DFT results

## elemental ruthenium (space group P63/mmc, No. 194), ordered alloy with S substituting for 1 of 16 Ru atoms, neutral Ru15S cell of symmetry Pm, in tension along [0001], other stresses relaxed
DFT-r2SCAN results
remark: the cell distorts with no load, and only one orientation of that was followed
length of the most stretched Ru–S bond at 9.4% tensile strain: 3.126 angstrom
length of the most stretched Ru–S bond at 10% tensile strain: 3.154 angstrom
length of the most stretched Ru–S bond at 12.5% tensile strain: 3.289 angstrom